At the r²SCAN shifted to the HSE06 gap + spin-orbit coupling level, Cs2KNbPo4 in I-42m, No. 121 shows a refractive index n (λ → ∞) of 2.60, a high-frequency dielectric constant of 6.76, an optical constant n at 589 nm of 2.70, a double refraction at long wavelengths of 0.041, a refractive-index anisotropy at 589 nm of 0.257 and an absorption threshold for vertical transitions at α = 1 μm⁻¹ of 1.12 eV.

According to r²SCAN+U shifted to the HSE06 gap, Sr2MnMoO6 in I4/m has a refractive index n (λ → ∞) of 2.48, a high-frequency dielectric constant of 6.16, an optical constant n at 589 nm of 2.13, a double refraction at long wavelengths of 0.435, a refractive-index anisotropy at 589 nm of 0.897 and an absorption threshold for vertical transitions at α = 1 μm⁻¹ of 1.51 eV.

According to r²SCAN+rVV10 shifted to the HSE06 gap, ordered Rb1.5Na0.5S in Ibam, No. 72 has a refractive index n (λ → ∞) of 1.84, a high-frequency dielectric constant of 3.37, an optical constant n at 589 nm of 1.91, a double refraction at long wavelengths of 0.028, a refractive-index anisotropy at 589 nm of 0.039 and an Abbe number of 14.

According to r²SCAN shifted to the HSE06 gap, the silver cadmium plutonium oxide AgCd2PuO6 in R3, No. 146 has a refractive index n (λ → ∞) of 2.63, a high-frequency dielectric constant of 6.92, an optical constant n at 589 nm of 3.69, a double refraction at long wavelengths of 0.018, a refractive-index anisotropy at 589 nm of 0.273 and an absorption threshold for vertical transitions at α = 1 μm⁻¹ of 1.94 eV.

At the r²SCAN shifted to the HSE06 gap level, Li2MnNpS4 in P2/m shows a refractive index n (λ → ∞) of 2.51, a high-frequency dielectric constant of 6.28, an optical constant n at 589 nm of 3.09, a double refraction at long wavelengths of 0.242, a refractive-index anisotropy at 589 nm of 0.781 and an absorption threshold for vertical transitions at α = 1 μm⁻¹ of 2.05 eV.

At the r²SCAN+U shifted to the HSE06 gap level, the cobalt protactinium rhenium oxide Co2PaReO8 in Cmmm, No. 65 shows a refractive index n (λ → ∞) of 2.56, a high-frequency dielectric constant of 6.53, an optical constant n at 589 nm of 2.93, a double refraction at long wavelengths of 0.317, a refractive-index anisotropy at 589 nm of 0.348 and an absorption threshold for vertical transitions at α = 1 μm⁻¹ of 2.33 eV.

According to r²SCAN+rVV10 shifted to the HSE06 gap, K2HgSnPo4 in I-42m, No. 121 has a refractive index n (λ → ∞) of 3.37, a high-frequency dielectric constant of 11.4, an optical constant n at 589 nm of 4.06, a double refraction at long wavelengths of 0.564, a refractive-index anisotropy at 589 nm of 1.765 and an absorption threshold for vertical transitions at α = 1 μm⁻¹ of 0.99 eV.

At the r²SCAN+rVV10 shifted to the HSE06 gap level, BaLaMnTe4 in P21/m shows a refractive index n (λ → ∞) of 4.48, a high-frequency dielectric constant of 20.0, a double refraction at long wavelengths of 3.891, a refractive-index anisotropy at 589 nm of 2.110, an absorption threshold for vertical transitions at α = 1 μm⁻¹ of 0.76 eV and a theoretical absorption onset energy minus bandgap of 0.01 eV.